DFT results

Compound  System  Theory  Remark  Vacuum-aligned VBM (upper-side vacuum) [eV]  E$_{CBM}$ − E$_{vac}$ (top side) [eV]
pair of In$_{2}$S$_{3}$ monolayers isostructural with α-In$_{2}$Se$_{3}$ and stacked as AbBcA (lower, fourfold side down) and BaCcB (upper, fourfold side up)  biaxially strained by +2%, stacking written from the bottom layer up, anion sites capitalized  optB86b-vdW  not checked against measurements  -5.566  -4.859
parallel CdI$_{2}$-type ZnCl$_{2}$-on-PtS$_{2}$ bilayer in AbC AbC registry  stacking sequence read from the bottom up, capital letters denote anions, lattice-matched by strain  LDA  not checked against measurements  -6.213  -4.474